Crystal; System; Theory; Defect formation energy [eV]
TiO2-II; neutral Ti-site vacancy, in the oxygen-rich limit, using a cell of 24 atoms; PBE; 5.67